Formula	System	Method	Remark	Result
Pca2₁ ZrO2 with Si on 6.25% of cation sites, the dopants filling neighbouring cation planes one after another along b	stress-free conditions, Zr30Si2O64 computational cell, 32 formula units reversing polarization by the lowest-barrier unconstrained path located	r2SCAN+rVV10	not checked against measurements	ferroelectric switching barrier 48.8 meV per formula unit
wz-AlN with a cation-site Lu concentration of 8.33%	(0001) film biaxially strained by -1%, one Al44Lu4N48 SQS, P reversal in 48 f.u., lowest path found, path unconstrained	DFT-r2SCAN	not checked against measurements	ferroelectric switching barrier 76.3 meV per formula unit
polar orthorhombic (Pca21) ZrO2 with Ti on 6.25% of the cation sites	(111) film at 0% biaxial strain, one quasi-random Zr30Ti2O64 cell, uniform polarization reversal with oxygen crossing the cation planes, through Pbcm	DFT-r2SCAN	not checked against measurements	ferroelectric switching barrier 134.9 meV per formula unit; energy offset of the reversed-polarization state from the starting state, without dopant migration 0.1 meV per formula unit; spontaneous polarisation along c, taken as half the switched charge 71.1 μC cm⁻²
wurtzite-phase ZnO	(0001) film, +2% biaxial strain, lowest-barrier unconstrained switching path found, 48 f.u.	DFT (LDA)	not checked against measurements	ferroelectric switching barrier 58.6 meV per formula unit